First-principles data

* Ta3B2 (P4/mbm), (101) slab, 5.8 Å thick layer: PET-OMat-S (machine-learned potential) surface energy γ 3.47 J/m²
* ScCu9Al2 (C2/m), neutral O interstitial, 36-atom cell: DFT-r2SCAN largest host-atom relaxation distance 0.792 Å
* AuAsTe (P-1): DFT-PBEsol calculated band-gap energy 0.00 eV
* In8P3As2Sb3 (Cm): AM05 calculated energy gap between occupied and unoccupied states 0.000 eV
* BiSb3S2Te4 (Pm), sheet, 2 layers: HSE06+D3 calculated direct band gap 0.845 eV
* Pd7In, (100) surface slab, approximately 8 Å thick, with Cd on the outermost In sites: DFT-PBEsol electronic DOS in a window of about ±0.2 eV centered on the Fermi energy 1.462 states/eV per atom
* Ti4Zr2CoRh5 (I4/mmm): DFT-HSE06 calculated band-gap energy 0.00 eV
* Y3CuZn2 (P4/mmm), (101) slab, 6.6 Å thick layer: SG4 (remark: doubtful: it includes the strain energy of another functional's geometry) surface energy γ 1.39 J/m²